First-principles data

isolated neutral Rb–W diatomic system, lowest electronic state found, head-on collision, by centre-of-mass energy by scalar-relativistic r2SCAN (remark: not checked against measurements; lacks spin-orbit coupling, which matters here) -> distance of closest approach (at 1 eV) 2.306 Å, distance of closest approach (at 3 eV) 2.072 Å, distance of closest approach (at 10 eV) 1.771 Å, distance of closest approach (at 30 eV) 1.488 Å, distance of closest approach (at 100 eV) 1.190 Å
amorphous In-Ga-Zn oxide (In:Ga:Zn = 2:2:1), O atom (neighbours Ga at 1.80 Å (which has 4 O), Zn at 2.06 Å (5 O), In at 2.09 Å (6 O)), defect-free, quenched sample 4, 1 eV broadening, energy scale calibrated to ZnO's measured peak by LAK with a full core hole on r2SCAN geometries (remark: such values missed their lab check; a learned potential made the glass) -> onset of the O K-edge absorption (where the cross-section reaches 0.25 Mb) 531.55 eV, centroid of the O K-edge absorption (over 528 to 548 eV) 538.64 eV, peak energy of the O K-edge absorption (1st of 3 peaks) 533.8 eV, peak energy of the O K-edge absorption (2nd of 3 peaks) 539.3 eV, peak energy of the O K-edge absorption (3rd of 3 peaks) 544.5 eV
the gas-phase dissociative ionization e⁻ + CFClBr2 → CClBr2 + F⁺ + 2 e⁻ by CCSD(T)//ωB97X-D3(BJ) -> thermochemical threshold energy at 0 K 21.76 eV
β-trisilicon tetranitride, Bi at the Si position (BiSi), in its lowest form at each charge by DFT-r2SCAN (remark: not checked against measurements) -> relaxation volume (charge -2, Fermi level at the valence band top) 12.0 Å³, relaxation volume (charge -2, Fermi level at the conduction band bottom) 7.4 Å³
bulk Co (space group P63/mmc), etch reaction Co(s) + 4 PF3(g) → Co(PF3)4(g) by RPBE//r2SCAN+rVV10 (remark: only r2SCAN+rVV10 has a lab check's verdict; a structure isn't fully relaxed) -> overall reaction energy per atom removed -0.73 eV
M-phase (P21/c) Hf$_{0.5}$Zr$_{0.5}$O$_2$ (110) film with 8 layers of metal ions and vacuum on both sides, Hf and Zr in alternate planes, with 3 × (O replaced by 2 F) on each face per 38 Å² cell by r2SCAN+rVV10 (remark: not checked against measurements) -> mean bond length in cation layer 7 (counted from the face with the higher vacuum level) 2.139 Å, mean bond length in cation layer 8 (counted from the face with the higher vacuum level) 2.056 Å
a-In-Ga-O (In:Ga = 3:1) containing an O_i defect, at a site where it rests at charge 0 as a peroxide ion, with O bonded to In at 2.11 Å, In at 2.13 Å, and O bonded to In at 2.12 Å, Ga at 2.14 Å, Fermi level at the conduction band minimum, against ½O2 by DFT-r2SCAN (remark: a learned potential made the glass; not checked against measurements, and a related check on crystals missed; one site in one model) -> formation energy (charge -2) -0.18 eV
gas-phase reaction Al(C2H5)2F → Al(C2H5)(CH2)F + CH3 by CCSD(T)//PBE0-D3(BJ) (remark: not checked against measurements) -> reaction enthalpy at 298 K 337.9 kJ/mol
WHOCl$_3$(ads) on W(110) by rev-vdW-DF2 (remark: some starts fell apart, so it may be short-lived) -> W-O bond length within the adsorbate 2.18 Å
CHCCCH$_2$CHCO(a) → CHCH$_2$CCCH(a) + CO(a) on the rhodium (211) surface by optB88-vdW//rev-vdW-DF2 (remark: not checked against measurements) -> reaction energy (each species adsorbed separately) -0.59 eV
bare, unpassivated amorphous InGaZnO$_4$, surface Zn atom (bonded to 3 O, and to O of the adsorbate; 1.6 Å below the adsorbate-free surface's top heavy atom) beside adsorbed atomic O, coverage 0.86 per nm² by r2SCAN ΔSCF on r2SCAN+rVV10 geometries (remark: its lab check passed, but had no case like this; one small patch, and a learned potential made the glass; its calibration, in a metal, may not carry over; a bond of the surface opens) -> core-level Zn 2p3/2 binding energy (from the vacuum level of the adsorbate-free surface, calibrated to one measured line) 1027.91 eV
monoclinic hafnium(IV) oxide, N interstitial (N$_{\mathrm{i}}$), charge +3 by DFT-r2SCAN -> Bader charge of O (one atom 3.3 Å from the defect's centre) -1.35 e, Bader charge of O (one atom 4.2 Å from the defect's centre) -1.32 e, Bader charge of O (one atom 4.4 Å from the defect's centre) -1.31 e
the gas-phase ion-pair formation e⁻ + SiH2(NEt2) → SiH2⁻ + NEt2⁺ (rearranged) + e⁻ by CCSD(T)//ωB97X-D3(BJ) (remark: not checked against measurements) -> thermochemical threshold energy at 0 K 6.98 eV
ScBr$_3$ adsorbed on the ScSi (010) face terminated by scandium and silicon (c axis shortest, b axis longest) by RPBE//rev-vdW-DF2 (remark: the same calculation in rev-vdW-DF2 missed its lab check on binding energies; the program warned about an electronic state) -> harmonic free energy of adsorption at 10 Pa (200 °C) -1.44 eV, harmonic free energy of adsorption at 10 Pa (300 °C) -1.17 eV, harmonic free energy of adsorption at 10 Pa (400 °C) -0.89 eV
dissociation of adsorbed CH$_2$NH$_2$ into adsorbed CH$_2$NH and an adsorbed H atom on Si-terminated IrSi(011) (axes b < a < c) by r2SCAN+rVV10//rev-vdW-DF2 (remark: the same calculation in rev-vdW-DF2 missed its lab check) -> activation barrier from the adsorbed reactant 1.01 eV
carbon at the (10$\bar{1}$2)[1$\bar{2}$10] symmetric tilt grain boundary in hcp ruthenium, one solute atom per 0.69 nm² by DFT-r2SCAN (remark: only its sign was checked against measurements) -> Rice-Wang change in the work of separation per solute atom (negative if embrittling) (solute left where the cleavage finds it) -0.39 eV, change in the work of separation per area (solute left where the cleavage finds it) -0.09 J/m²
rutile GeO2 (space group P42/mnm), vacancy of Ge next to a vacancy of O, in its lowest form at each charge by DFT-r2SCAN (remark: the supercell may bias an open shell's anisotropy; not checked against measurements) -> slope of the formation energy with tensile biaxial strain in the (001) plane (charge -1, Fermi level at the valence band top) -148 meV/%, slope of the formation energy with tensile strain under uniaxial stress along [100] (charge -1, Fermi level at the valence band top, minimum over orientations) -39 meV/%, slope of the formation energy with tensile strain under uniaxial stress along [100] (charge -1, Fermi level at the valence band top, maximum over orientations) -39 meV/%
dissociation of adsorbed CH$_2$C into adsorbed CHC and H on I-precovered Ir(111) (3.9 I atoms per nm²), 1.03 nm² cell by rev-vdW-DF2 (remark: this method missed its lab check on clean surfaces' barriers) -> activation barrier from the adsorbed reactant 1.53 eV, reverse activation barrier from the separately adsorbed products 0.64 eV, energy of the transition state less that on the clean surface, both relative to the gas 0.51 eV
twin boundary on (130) in the C54 phase of TiSi$_2$, with a the shortest axis and c the longest by DFT-PBEsol (remark: not checked against measurements) -> work of separation 3.38 J/m²
thermal ALD of Al$_3$Ti on Al-terminated Al$_3$Ti(110) using TiCl$_4$ and then Al(C$_2$H$_5$)$_3$, doses: 10 Pa for 2 s then 100 Pa for 10 s, with 5 s purges by a mean-field microkinetic model on r2SCAN+rVV10//rev-vdW-DF2 (worse than guessing on published processes) (remark: this model missed its lab check; saturation is unsure, as dense layers rebuild the surface; no growth of Al3Ti, with solid TiC favoured; that may be false, as this functional puts deposition too far uphill; not yet steady; the outcome rests on a by-product's vapour pressure, which is very unsure) -> net Al growth per cycle (200 °C) -0.0077 atoms/nm², net Ti growth per cycle (200 °C) 0.042 atoms/nm²
diamond cubic elemental silicon, S on a lattice site (SSi), charge +1, spin 1/2, about C3v symmetry, nucleus: Si with 3 Si at 2.35 Å and 1 S at 2.42 Å, 3.97 Å from the atom with the most spin by DD-PBE0 on HSE06 geometries (remark: the isotropic part lacks core polarization) -> isotropic ²⁹Si hyperfine coupling a -18.0 MHz, axial ²⁹Si hyperfine coupling b (A∥ = a + 2b) -10.2 MHz
amorphous In-Zn-O with In:Zn = 1:2, In atom (bonded to 6 O; 3.86 Å from the defect) at interstitial H (charge -1; as H on metal; nearest metals Zn at 1.5 Å, In at 2.2 Å, Zn at 2.5 Å, In at 2.6 Å and Zn at 2.8 Å) by DFT-r2SCAN (remark: not checked against measurements; a learned potential made the glass; usually not the lowest form at this charge; includes a lasting rearrangement of the glass; without the cell's charged background, about 0.2 eV higher per unit of positive charge; with the core hole its sign may differ) -> initial-state In 1s binding-energy shift (relative to its element's mean in the defect-free film) 0.28 eV, initial-state In 1s binding-energy shift (relative to the same atom without the defect) 0.12 eV
O loss from CO$_2$* to give CO* and O* on the Si-terminated (112) facet of tetragonal-phase MoSi$_2$ already covered by 12.1 O adatoms per nm², 1.24 nm² cell by rev-vdW-DF2 (remark: this method missed its lab check on clean surfaces' barriers; the surface itself rearranges; the layer has a lower arrangement that the search missed; the barrier may be too high, as the path starts above the reactants' lowest state; the layer rearranges into a higher form than its reference, and a lower one may exist; may include a further rebuilding of the surface) -> activation barrier from the adsorbed reactant 1.10 eV
the gas-phase dissociative ionization e⁻ + WOS2 → WS2⁺ + O + 2 e⁻ by ωB97M-V//ωB97X-D3(BJ) (remark: not checked against measurements) -> thermochemical threshold energy at 0 K 14.47 eV
Mo(PhEt)2 adsorbed on Mo(110) precovered with 9.1 NH per nm², 1.75 nm² cell, PhEt: ethylbenzene by optB88-vdW//rev-vdW-DF2 (remark: the same calculation in rev-vdW-DF2 missed its lab check on clean surfaces; the program warned about an electronic state) -> adsorption energy (negative if bound) -1.09 eV
the gas-phase reaction Ir(MeCp)(chd) + H2O → Ir(OH)(chd) + MeCpH, chd: 1,3-cyclohexadiene by PBE0-D3(BJ) -> magnitude of the transition state's imaginary frequency 1002 cm-1, O-H distance in the transition state (breaking bond) 1.328 Å, Ir-C distance in the transition state (breaking bond) 3.009 Å, C-H distance in the transition state (forming bond) 1.285 Å, Ir-O distance in the transition state (forming bond) 2.077 Å
SiMe3Cl adsorbed on Ge(100)-(2×1), with one OH and one H on each dimer, and every OH on the same side of the row, coverage 0.78 per nm², reacted: split into SiC3H9 (on O) and Cl (unbound), 1 Si-Cl bond opened by RPBE-D3//r2SCAN+rVV10 (remark: not checked against measurements; other products may be lower) -> reactive adsorption energy from the gas (negative if exothermic) -0.66 eV
gaseous AlMe(NMe2)2⁻, doublet, anion of: bis(dimethylamido)(methyl)aluminium by ωB97X-D3(BJ) (remark: the ion is at best metastable) -> lowest Hirshfeld spin population on one dimethylamido ligand 0.09, highest Hirshfeld spin population on one dimethylamido ligand 0.11
bare wurtzite ZnO(10-10), reaction ZnCl2(TMEDA)* + 2 H* (on O) → Zn vacancy holding 2 H + ZnCl2(TMEDA)(g) (TMEDA = tetramethylethylenediamine) at a top Zn atom (originally bonded to 3 O), 1.34 nm² cell by HSE06-D3(BJ)//r2SCAN+rVV10 (remark: not checked against measurements; a state may be metastable) -> desorption energy of the etch product 3.03 eV
(Mg, Zr)-codoped w-GaN with Mg on 16.7% and Zr on 16.7% of cation sites, stress-free, one quasi-random Ga32Mg8Zr8N48 cell by DFT-PBEsol (remark: not checked against measurements) -> longitudinal sound speed along c at open circuit 6.86 km/s
gaseous Co(tBu-dad), name: (1,4-di-tert-butyl-1,4-diazabutadiene)cobalt by B2GP-PLYP-D3(BJ)//ωB97X-D3(BJ) (remark: the doublet is spin-contaminated, so the true gap may differ much; a ground state's spin is unsure) -> electronic energy of the doublet relative to the quartet 0.70 eV
dissociation of adsorbed CH$_2$CCHCCH into CHCCHCCH* and H* on Al-terminated RuAl(100) by rev-vdW-DF2 -> C-H distance in the transition state (breaking bond) 1.77 Å, magnitude of the transition state's imaginary frequency (rigid slab) 827 cm-1, net Bader charge on the adsorbate in the transition state -4.02 e, zero-point correction to the forward barrier -0.15 eV